Computed values

When Si3B4 in Cmcm is calculated with r²SCAN, the net spin moment is 0.0 μB/atom. When CsCeMnCl₇ in P4₂/mmc, no. 131 is calculated with r2SCAN+U, the net spin moment is 0.0 μB/atom. When Sr₃PtTe₄ in Pmn2₁, no. 31 is calculated with r²SCAN, the net spin moment is 0.0 μB/atom. We ran r²SCAN on Li₃₁Mg₈Mn₇N₂₈ in P1, no. 1 (remark: the magnetic order is undecided) and found that its net spin moment is 0.2 μB/atom. When Mg₂CoB₂ in Pbam, no. 55 is calculated with r²SCAN, the net spin moment is 0.0 μB/atom. When AlTi₃O₆ in P2₁/c, no. 14 is calculated with r²SCAN, the net spin moment is 0.0 μB/atom. We ran r²SCAN on ZrTa₂Ge₃ in P-6m2, no. 187 (remark: the magnetic order is undecided) and found that its net spin moment is 0.2 μB/atom. When Na₃InSnVO₆ in C2, no. 5 is calculated with r2SCAN+U, the net spin moment is 0.0 μB/atom. When Na2Rh2Cd2B in I4/mmm is calculated with r²SCAN, the net spin moment is 0.0 μB/atom. When Ni₃CoFeRuO₈ in R3m, no. 160 is calculated with r2SCAN+U, the net spin moment is 0.0 μB/atom. When Nb₂VSe₈S in P2₁/m, no. 11 is calculated with r2SCAN+rVV10, the net spin moment is 0.0 μB/atom. When Sr₂TaP₂ in C2/m, no. 12 is calculated with r²SCAN, the net spin moment is 0.0 μB/atom. We ran r²SCAN on L12 Mn₃Sb and found that its net spin moment is 0.8 μB/atom. We ran r2SCAN+rVV10 on ZrAg4As3 in R-3m and found that its net spin moment is 0.0 μB/atom. When UNb3 in Fm-3m is calculated with r²SCAN, the net spin moment is 0.0 μB/atom. We ran r²SCAN on Y₃InN₄ in Pmn2₁, no. 31 and found that its net spin moment is 0.0 μB/atom.